First-principles data

Formula & Symmetry & System & Functional & Calculated band gap E$_{g}$ [eV] \\
\hline
chalcopyrite MgP$_{2}$Sn & - & uniaxial [110] strain of +1.2% & HSE06 & 2.05 \\
HgPbS$_{3}$Te$_{2}$Zn$_{3}$ & #8 & - & HSE06 & 1.78 \\
AgCa$_{2}$In$_{4}$Pt & #38 & - & PBEsol & 0.00 \\
AuLaO$_{2}$S & #4 & biaxially strained by -3.6% in the (001) plane, cell otherwise fixed & HSE06 & 2.32 \\